DFT results

According to DFT-HSE06, interstitial C near the interface of SiO2 on 4H-SiC(11-20) (6.3 Å into the 4H-SiC from interface 2, bonded to 1 C + 2 Si at charge +2, bonded to 1 C + 3 Si at charge -2) (remark: one site in one model) has a spin-only total magnetic moment of the supercell, charge state +2 of 0.00 Bohr magnetons, a minimum bond length at the C atom (C–C bond), charge state +2 of 1.257 Å and an IAO charge of the C atom, charge state +2 of -0.30 e.